{"compound": "WCrN2", "space_group": "R-3m", "system": "constrained to the CrNbN2 lattice", "method": "HSE06", "net magnetization [μ_B/atom]": 0.69}
{"compound": "Li2TaNbO6", "space_group": "R3", "system": "at 10 GPa", "method": "rev-vdW-DF2", "remark": "doubtful", "electron effective mass [m_e]": 3.40}